Simulation summary

ωB97M-V//ωB97X-D3(BJ) gives the CF2Br⁺ + CF2Br + 2e⁻ channel in electron ionization of gaseous CF2BrCF2Br (parent molecule: 1,2-dibromotetrafluoroethane) a thermochemical threshold energy at 0 K of 12.05 eV.